Computed values

GW (G₀W₀@PBE) predicts that F4LiMgRb (#123) has a calculated direct gap E_g,dir of 9.449 eV.